Task: estimate the PBEsol result for rhombohedral ordered Ge<sub>0.25</sub>Si<sub>0.75</sub> [#160] (+1.2% axial strain in the [0001] direction).
Answer: mean transverse normal strain -0.203 %

Task: estimate the SevenNet-l3i5 (machine-learned potential) result for Ag2TaNbO6 [R-3].
Answer: second-order elastic constant C<sub>44</sub> 59.34 GPa, Hill-averaged Poisson ratio 0.339, longitudinal sound velocity v<sub>l</sub> (polycrystalline) 5.658 km s⁻¹, transverse acoustic velocity v<sub>T</sub> in polycrystalline form 2.790 km s⁻¹ and θ<sub>D</sub> from elastic constants 401.1 K